Computed values

CCSD(T)//PBE0-D3(BJ) gives the gas-phase reaction Cu(nacnac)(C2H4) → Cu(nacnac) + C2H4 (nacnac: N,N'-dimethyl-2,4-pentanediiminato) a ΔH_diss(298 K) of the bond of 137.4 kJ mol⁻¹.